First-principles data

## InAl2P3 [P3m1, no. 156], -3.6% biaxial strain in (0001), no Poisson relaxation
DFT (PBE) results
electron band mass: 0.33 m_e

## BaSrPt2O6 [P-6m2, no. 187]
r2SCAN meta-GGA results
electron band mass: 0.94 m_e